Calculated properties

Compound & System & Method & Remark & Transition level above valence band of amorphous InGaZnO4 (0/-1) [eV] & Transition level below conduction band of amorphous InGaZnO4 (0/-1) [eV] & Transition level above valence band of amorphous SiO2 (0/-1) [eV] & Transition level below conduction band of amorphous SiO2 (0/-1) [eV] \\
\hline
In on Si's site near the interface of amorphous SiO2 on amorphous InGaZnO4 & 2.1 Å into the amorphous SiO2 from interface 2, at a site bonded to 4 O & HSE06 hybrid DFT & one site in one model; a metastable level; includes a wider rearrangement of the stack; not converged with the cell's size; this method missed its lab check & 0.84 & 1.78 & 1.86 & 5.61 \\